First-principles data

At the PET-OMAD-S (machine-learned potential) level, OSeZn2 in P-4m2 (remark: doubtful: the cell and its end members may not have kept one structure) shows an energy of mixing from ZnSe and ZnO in the F-43m structure of 150.5 meV/atom.